DFT results

Q: What does r2SCAN+rVV10 give for PHSF2 (P21/c)?
A: The occupation n_3p per P atom is 1.8, the normalized first moment of the occupied P 3p projected density of states about the VBM is -6.09 eV, the occupation n_1s per H atom is 0.9, the normalized first moment of the occupied H 1s projected density of states about the VBM is -5.22 eV, the occupation n_3p per S atom is 4.5 and the normalized first moment of the occupied S 3p projected density of states about the VBM is -1.10 eV.

Q: What does r2SCAN give for Rh2HfGe (I4/mmm)?
A: The occupation n_4p per Ge atom is 2.9 and the germanium 4p band centre (filled states only, Fermi level at zero) is -4.49 eV.

Task: estimate the r2SCAN result for Pd4Ag3Zn (I4/mmm).
Answer: occupation n_4d per Pd atom 9.6, palladium 4d band centre (filled states only, Fermi level at zero) -2.11 eV, occupation n_4d per Ag atom 9.8, silver 4d band centre (filled states only, Fermi level at zero) -4.17 eV, occupation n_3d per Zn atom 10 and zinc 3d band centre (filled states only, Fermi level at zero) -6.84 eV

Task: estimate the r2SCAN+rVV10 result for C13H10ClN3O3 (P-1).
Answer: occupation n_2p per C atom 2.6, normalized first moment of the occupied C 2p projected density of states about the VBM -5.02 eV, occupation n_1s per H atom 0.7, normalized first moment of the occupied H 1s projected density of states about the VBM -5.56 eV, occupation n_2p per O atom 4.5 and normalized first moment of the occupied O 2p projected density of states about the VBM -3.39 eV